Simulation summary

S substituting for As (site 5 of 6) in Ga5BAs6 in P1 (1 in 24) was studied in DFT (PBEsol) (remark: doubtful), where its substitution energy equals -0.16 eV. Y2ScGa3O9 (yttrium scandium gallium oxide) in P6_3 was studied in HSE06 hybrid DFT, where its calculated band gap equals 4.68 eV. Within r²SCAN+D3(BJ), a (11-20)-oriented surface of Ba-Sr-Pd-Al compound BaSrPdAl in R3m (6.6 Å film) is found to have a surface energy of 0.68 J/m2. Within DFT (PBEsol), a (101)-oriented surface of La-Ni-Ga compound La2NiGa10 in I4/mmm (8.5 Å film) is found to have a surface energy of 1.02 J/m2.